Computed values

Task: estimate the transition-state theory on r2SCAN+rVV10 result for the reaction P=O + HCl → P(Cl)-OH of one molecule with one P=O bond in P-doped amorphous SiO2 (PSG) with eight Si atoms for every P atom (simulation cell Si32P4O74) (for a typical P=O bond of 1.45 Å, d(P–O) = 1.45, 1.57, 1.58, 1.58 Å at the attacked P, doubly bonded O coordinated to 1 P) (remark: not checked against measurements; the glass is a bond-switching model; may be several orders of magnitude too high; no tunnelling or back reaction).
Answer: log10 of the rate constant in s⁻¹ (once the molecule is beside the bond, 25 °C) -17.0 and log10 of the rate per bond in s⁻¹ (in equilibrium with the gas at 1 bar, 25 °C) -21.2

Task: estimate the rev-vdW-DF2 + harmonic transition-state theory result for inward diffusion of H at the Si-terminated MnP-type RhSi(011) surface (axes b < a < c, the most weakly bound atom of an adsorbed layer of 10.1 H atoms/nm² (8 per cell), with the others left on the surface, from its most stable site up to 2.15 Å deep to that 2.15 to 4.3 Å deep, no tunneling) (remark: not checked against measurements).
Answer: log10 of the rate constant in s⁻¹ (200 °C) 7.2, log10 of the rate constant in s⁻¹ (300 °C) 8.3 and log10 of the rate constant in s⁻¹ (400 °C) 9.1

Q: What does RPBE + harmonic transition-state theory on rescaled rev-vdW-DF2 geometries and vibrations give for P migration at Mo(110) (toward the bulk) (θ_P = 1.8 atoms/nm², lowest surface minimum → lowest subsurface minimum ≤ 2.15 Å deep) (remark: not checked against measurements; the saddle leads to a state with a displaced host atom)?
A: The log10 of the rate constant in s⁻¹ (200 °C) is -55.3, the log10 of the rate constant in s⁻¹ (300 °C) is -43.5 and the log10 of the rate constant in s⁻¹ (400 °C) is -35.2.

Task: estimate the transition-state theory on r2SCAN+rVV10 result for the reaction Ge-S + H2 → Ge-H + H-S of one molecule with one Ge-S bond in GeS2 in the amorphous state (one scissile bond of 2.33 Å selected for a low-lying transition state, with 4 S around the target Ge and 3 Ge around the leaving S, whose other bonds are at 76° and 81° to it) (remark: not checked against measurements; a learned potential made the glass; may be several orders of magnitude too high; a higher saddle may lie on the way; no tunnelling or back reaction).
Answer: log10 of the rate constant in s⁻¹ (once the molecule is beside the bond, 25 °C) -0.7 and log10 of the rate per bond in s⁻¹ (in equilibrium with the gas at 1 bar, 25 °C) -4.0

Task: estimate the transition-state theory on r2SCAN+rVV10 result for the reaction Ti-O + H2S → Ti-SH + H-O of one molecule with one Ti-O bond in TiO2 in the amorphous state (one scissile bond of 1.88 Å selected for a low-lying transition state, with 6 O around the target Ti and 3 Ti around the leaving O, whose other bonds are at 94° and 131° to it) (remark: not checked against measurements; a learned potential made the glass; other bonds change too; the search is unsure in glasses with a metal; the attacked bond doesn't fully break; a higher saddle may lie on the way; no tunnelling or back reaction).
Answer: log10 of the rate constant in s⁻¹ (once the molecule is beside the bond, 400 °C) 9.8 and log10 of the rate constant in s⁻¹ (once the molecule is beside the bond, 900 °C) 11.2

Q: What does rev-vdW-DF2 + harmonic transition-state theory give for inward diffusion of O at the TiN(100) surface (most weakly bound O adatom at a coverage of 5.6 atoms/nm² (4 per cell), the rest remaining adsorbed, from its most stable surface site to its most stable subsurface site within 2.15 Å of the surface) (remark: not checked against measurements; metastable, as a structure with a displaced host atom lies lower; a lower route may have been missed)?
A: The log10 of the rate constant in s⁻¹ (200 °C) is -16.4, the log10 of the rate constant in s⁻¹ (300 °C) is -11.4 and the log10 of the rate constant in s⁻¹ (400 °C) is -7.9.

Task: estimate the rev-vdW-DF2 + harmonic transition-state theory result for sulfur diffusion from below toward the Cu(100) surface (areal density 1.7 S nm⁻², outward hop from the lowest-energy site between 2.15 and 4.3 Å deep to the lowest-energy on-surface site) (remark: not checked against measurements; the saddle leads to a state with a displaced host atom).
Answer: log10 of the rate constant in s⁻¹ (200 °C) 11.8, log10 of the rate constant in s⁻¹ (300 °C) 12.0 and log10 of the rate constant in s⁻¹ (400 °C) 12.1

Q: What does BEEF-vdW + harmonic transition-state theory on rescaled rev-vdW-DF2 geometries and vibrations give for near-surface O migration away from the bulk at stepped Ir(211) (adsorbate density 15.1 O nm⁻² (11/cell), subsurface-to-surface path of the weakest-bound atom between its lowest-energy sites, initial depth up to 2.15 Å, remaining adsorbates on the surface) (remark: not checked against measurements)?
A: The log10 of the rate constant in s⁻¹ (200 °C) is -11.3, the log10 of the rate constant in s⁻¹ (300 °C) is -7.0 and the log10 of the rate constant in s⁻¹ (400 °C) is -4.0.

Q: What does BEEF-vdW + harmonic transition-state theory on rescaled rev-vdW-DF2 geometries and vibrations give for outward migration of hydrogen at the Al/Ru-terminated (110) surface of RuAl (8 H per cell (10.5 nm⁻²), the most weakly bound one diffusing out from its most stable site within 2.15 Å depth to the most stable surface site while the others stay on the surface, no tunneling) (remark: not checked against measurements)?
A: The log10 of the rate constant in s⁻¹ (200 °C) is 13.0, the log10 of the rate constant in s⁻¹ (300 °C) is 13.1 and the log10 of the rate constant in s⁻¹ (400 °C) is 13.1.

Task: estimate the r2SCAN+rVV10 + harmonic transition-state theory on rescaled rev-vdW-DF2 geometries and vibrations result for F migration at W(100) (toward the bulk) (1.2 F/nm², most stable site at depth ≤ 2.15 Å → most stable site at 2.15–4.3 Å depth) (remark: not checked against measurements).
Answer: log10 of the rate constant in s⁻¹ (200 °C) 3.6, log10 of the rate constant in s⁻¹ (300 °C) 5.0 and log10 of the rate constant in s⁻¹ (400 °C) 6.0

Task: estimate the r2SCAN+rVV10 + harmonic transition-state theory on rescaled rev-vdW-DF2 geometries and vibrations result for inward diffusion of O at the Ru(10-11) surface (the most weakly bound atom of an adsorbed layer of 15.1 O atoms/nm² (10 per cell), with the others left on the surface, from its most stable site on the surface to that up to 2.15 Å deep) (remark: not checked against measurements; a lower route may have been missed; the highest saddle may be that of a move along the surface).
Answer: log10 of the rate constant in s⁻¹ (200 °C) -10.0, log10 of the rate constant in s⁻¹ (300 °C) -6.0 and log10 of the rate constant in s⁻¹ (400 °C) -3.2

Task: estimate the rev-vdW-DF2 + harmonic transition-state theory result for O diffusion into the Sc-terminated ScSi(010) surface (axes c < a < b, 1.7 O atoms/nm², from its most stable site up to 2.15 Å deep to that 2.15 to 4.3 Å deep) (remark: not checked against measurements; run without spin, though it may be magnetic).
Answer: log10 of the rate constant in s⁻¹ (200 °C) 9.3, log10 of the rate constant in s⁻¹ (300 °C) 10.0 and log10 of the rate constant in s⁻¹ (400 °C) 10.4

Task: estimate the BEEF-vdW + harmonic transition-state theory on rescaled rev-vdW-DF2 geometries and vibrations result for outward migration of H at the FM Ni(111) surface (7 H per cell (14.7 nm⁻²), the most weakly bound one diffusing out from its most stable site within 2.15 Å depth to the most stable surface site while the others stay on the surface, no tunneling) (remark: not checked against measurements; the saddle leads to a state with another adatom moved).
Answer: log10 of the rate constant in s⁻¹ (200 °C) 10.5, log10 of the rate constant in s⁻¹ (300 °C) 10.9 and log10 of the rate constant in s⁻¹ (400 °C) 11.2

Task: estimate the transition-state theory on r2SCAN+rVV10 result for the reaction Si-N + H2S → Si-SH + H-N of one molecule with one Si-N bond in a-SiOCN (11 at.% H, Si40O40N18C10H14 supercell) (a single 1.81 Å bond taken as typical, Si under attack has 2 Si–O and 2 Si–N bonds, leaving N bridges 3 Si with angles of 106° and 127° to the attacked bond) (remark: not checked against measurements; the glass is a bond-switching model; may be several orders of magnitude too high; no tunnelling or back reaction).
Answer: log10 of the rate constant in s⁻¹ (once the molecule is beside the bond, 25 °C) -29.1 and log10 of the rate per bond in s⁻¹ (in equilibrium with the gas at 1 bar, 25 °C) -30.7

Task: estimate the transition-state theory on r2SCAN+rVV10 result for the reaction Al-O + H2O → Al-OH + H-O of one molecule with one Al-O bond in LaAlO3 in the amorphous state (at a representative 1.75 Å Al–O bond, attacked Al coordinated by 4 O, leaving O by 2 Al and 2 La at 85°, 121° and 126° to the bond) (remark: not checked against measurements; a learned potential made the glass; other bonds change too; the search is unsure in glasses with a metal; includes the molecule's move from another atom, where it may react more easily; no tunnelling or back reaction).
Answer: log10 of the rate constant in s⁻¹ (once the molecule is beside the bond, 400 °C) 8.4 and log10 of the rate constant in s⁻¹ (once the molecule is beside the bond, 900 °C) 10.6

Task: estimate the rev-vdW-DF2 + harmonic transition-state theory result for outward diffusion of N at the Ti(0001) surface (1.9 N atoms/nm², from its most stable site up to 2.15 Å deep to that on the surface) (remark: this method missed its lab check; magnetic, but relaxed without spin).
Answer: log10 of the rate constant in s⁻¹ (200 °C) 1.5, log10 of the rate constant in s⁻¹ (300 °C) 3.6 and log10 of the rate constant in s⁻¹ (400 °C) 5.0

Q: What does RPBE + harmonic transition-state theory on rescaled rev-vdW-DF2 geometries and vibrations give for N diffusion into the Si-terminated IrSi(011) surface (b<a<c axes, the most weakly bound of 4 adsorbed N atoms per cell (5.1 atoms/nm²), the others staying on the surface, from the minimum-energy site at the surface to the minimum-energy site in the 0–2.15 Å depth range) (remark: not checked against measurements; the layer reconstructs the surface, and other reconstructions may be lower; metastable, as a structure with two adatoms bonded lies lower; a whole plane shifted sideways, so it may depend on the slab's size; the saddle leads to a state with another adatom moved)?
A: The log10 of the rate constant in s⁻¹ (200 °C) is -13.9, the log10 of the rate constant in s⁻¹ (300 °C) is -9.2 and the log10 of the rate constant in s⁻¹ (400 °C) is -5.9.

Task: estimate the transition-state theory on r2SCAN+rVV10 result for the reaction Si-O + NH3 → Si-NH2 + H-O of one molecule with one Si-O bond in HfSiO4 in the amorphous state (for one representative 1.62 Å Si–O bond, attacked Si coordinated by 4 O, leaving O by 2 Si, Si–O–Si angle 138°) (remark: not checked against measurements; a learned potential made the glass; other bonds change too; the search is unsure in glasses with a metal; includes the molecule's move from another atom, where it may react more easily; no tunnelling or back reaction).
Answer: log10 of the rate constant in s⁻¹ (once the molecule is beside the bond, 400 °C) -3.2 and log10 of the rate constant in s⁻¹ (once the molecule is beside the bond, 900 °C) 4.0

Task: estimate the BEEF-vdW + harmonic transition-state theory on rescaled rev-vdW-DF2 geometries and vibrations result for outward migration of oxygen at the Si/Ti-terminated (0001) surface of Ti5Si3 (adsorbate density 4.2 O nm⁻² (2/cell), subsurface-to-surface path of the weakest-bound atom between its lowest-energy sites, initial depth up to 2.15 Å, remaining adsorbates on the surface) (remark: not checked against measurements; the saddle leads to a state with another adatom moved).
Answer: log10 of the rate constant in s⁻¹ (200 °C) -13.9, log10 of the rate constant in s⁻¹ (300 °C) -9.2 and log10 of the rate constant in s⁻¹ (400 °C) -5.9

Task: estimate the rev-vdW-DF2 + harmonic transition-state theory result for inward diffusion of O at the Si-terminated C49-TiSi2(021) surface (axes a < c < b, the most weakly bound atom of an adsorbed layer of 4.9 O atoms/nm² (4 per cell), with the others left on the surface, from its most stable site on the surface to that up to 2.37 Å deep) (remark: not checked against measurements; the real surface would probably be partly covered by its own adatoms).
Answer: log10 of the rate constant in s⁻¹ (200 °C) -9.9, log10 of the rate constant in s⁻¹ (300 °C) -5.9 and log10 of the rate constant in s⁻¹ (400 °C) -3.0

Task: estimate the transition-state theory on r2SCAN+rVV10 result for the reaction B-N + CH3OH → B-OCH3 + H-N of one molecule with one B-N bond in a-SiBCN (8 at.% H, Si28B24N54C8H10 supercell) (at one reaction site screened for a low transition-state energy, with a 1.46 Å bond, first shell of attacked B: 2 N and 1 C, of leaving N: 1 B and 2 Si at 109° and 114° from that bond) (remark: not checked against measurements; the glass is a bond-switching model; this glass's gap and easiest reactions may be those of defects; may be several orders of magnitude too high; the attacked bond doesn't fully break; no tunnelling or back reaction).
Answer: log10 of the rate constant in s⁻¹ (once the molecule is beside the bond, 25 °C) 2.0 and log10 of the rate per bond in s⁻¹ (in equilibrium with the gas at 1 bar, 25 °C) 2.0

Q: What does RPBE + harmonic transition-state theory on rescaled rev-vdW-DF2 geometries and vibrations give for outward migration of hydrogen at the Co/Si-terminated (110) surface of CoSi2 (8 H per cell (9.9 nm⁻²), the most weakly bound one diffusing out from its most stable site within 2.15 Å depth to the most stable surface site while the others stay on the surface, no tunneling) (remark: not checked against measurements; rough, as the saddle is mainly a motion of other atoms; the saddle leads to a state with another adatom moved)?
A: The log10 of the rate constant in s⁻¹ (200 °C) is 12.3, the log10 of the rate constant in s⁻¹ (300 °C) is 12.5 and the log10 of the rate constant in s⁻¹ (400 °C) is 12.6.

Task: estimate the BEEF-vdW + harmonic transition-state theory on rescaled rev-vdW-DF2 geometries and vibrations result for inward diffusion of H at the Si-terminated hexagonal MoSi2(10-11) surface (1.4 H atoms/nm², from its most stable site on the surface to that up to 2.15 Å deep, no tunneling) (remark: not checked against measurements).
Answer: log10 of the rate constant in s⁻¹ (200 °C) 1.6, log10 of the rate constant in s⁻¹ (300 °C) 3.7 and log10 of the rate constant in s⁻¹ (400 °C) 5.2

Task: estimate the RPBE + harmonic transition-state theory on rescaled rev-vdW-DF2 geometries and vibrations result for H migration at Pd(111) (toward the bulk) (weakest-bound H adatom, 10.1/nm² coverage (6 per cell), rest still adsorbed on the surface, transfer from the most stable surface site to the most stable site at most 2.15 Å deep, no tunneling correction) (remark: not checked against measurements).
Answer: log10 of the rate constant in s⁻¹ (200 °C) 9.1, log10 of the rate constant in s⁻¹ (300 °C) 9.8 and log10 of the rate constant in s⁻¹ (400 °C) 10.3

Q: What does r2SCAN+rVV10 + harmonic transition-state theory on rescaled rev-vdW-DF2 geometries and vibrations give for outward migration of oxygen at the Ni/Si-terminated (010) surface of NiSi (axes b < a < c, O adlayer of 10.4 atoms/nm² (6 per cell), minimum-energy site ≤ 2.15 Å deep → minimum-energy surface site, for the most weakly bound atom with the rest left on the surface) (remark: not checked against measurements; a whole plane shifted sideways, so it may depend on the slab's size; metastable, as a structure with another adatom moved lies lower)?
A: The log10 of the rate constant in s⁻¹ (200 °C) is 0.1, the log10 of the rate constant in s⁻¹ (300 °C) is 2.3 and the log10 of the rate constant in s⁻¹ (400 °C) is 3.9.

Task: estimate the BEEF-vdW + harmonic transition-state theory on rescaled rev-vdW-DF2 geometries and vibrations result for S migration at Rh(100) (toward the bulk) (1.7 S atoms/nm², from the most stable surface site to the most stable site 2.15–4.3 Å below the surface) (remark: not checked against measurements; the saddle leads to a state with a displaced host atom).
Answer: log10 of the rate constant in s⁻¹ (200 °C) -34.6, log10 of the rate constant in s⁻¹ (300 °C) -26.3 and log10 of the rate constant in s⁻¹ (400 °C) -20.5

Q: What does BEEF-vdW + harmonic transition-state theory on rescaled rev-vdW-DF2 geometries and vibrations give for outward diffusion of N at the ferromagnetic Co(0001) surface (the most weakly bound atom of an adsorbed layer of 4.2 N atoms/nm² (2 per cell), with the others left on the surface, from its most stable site 2.15 to 4.3 Å deep to that up to 2.15 Å deep) (remark: not checked against measurements)?
A: The log10 of the rate constant in s⁻¹ (200 °C) is -1.5, the log10 of the rate constant in s⁻¹ (300 °C) is 1.0 and the log10 of the rate constant in s⁻¹ (400 °C) is 2.8.

Q: What does rev-vdW-DF2 + harmonic transition-state theory give for inward diffusion of S at the Si-terminated NbSi2(10-12) surface (1.0 S atoms/nm², from its most stable site on the surface to that up to 2.15 Å deep) (remark: not checked against measurements; a lower route may have been missed; rough, as the saddle is mainly a motion of other atoms; the saddle leads to a state with a displaced host atom)?
A: The log10 of the rate constant in s⁻¹ (200 °C) is -42.8, the log10 of the rate constant in s⁻¹ (300 °C) is -33.1 and the log10 of the rate constant in s⁻¹ (400 °C) is -26.3.

Task: estimate the transition-state theory on r2SCAN+rVV10 result for the reaction Sn-O + H2O → Sn-OH + H-O of one molecule with one Sn-O bond in ZnSnO3 in the amorphous state (single site picked for low TS energy, d(Sn–O) = 2.15 Å, attacked Sn coordination 6 O, leaving O coordination 2 Sn + 1 Zn, angles to the bond at that O = 102°, 103°) (remark: not checked against measurements; a learned potential made the glass; other bonds change too; the search is unsure in glasses with a metal; the attacked bond doesn't fully break; no tunnelling or back reaction).
Answer: log10 of the rate constant in s⁻¹ (once the molecule is beside the bond, 400 °C) 8.1, log10 of the rate per bond in s⁻¹ (in equilibrium with the gas at 1 bar, 400 °C) 2.9, log10 of the rate constant in s⁻¹ (once the molecule is beside the bond, 900 °C) 10.4 and log10 of the rate per bond in s⁻¹ (in equilibrium with the gas at 1 bar, 900 °C) 3.6